Calculated properties

[PBEsol on HSE06 geometries] alpha-quartz silica [No. 154], complex of interstitial sodium and a tin dopant on a silicon site, charge 0, spin 1/2, about C1 symmetry, nucleus: Na with 6 O at 2.19 to 2.42 Å, part of the defect, 2.89 Å from the atom with the most spin: ²³Na NQCC = -3.50 MHz, net spin within the atom's Voronoi cell = 0.001 electrons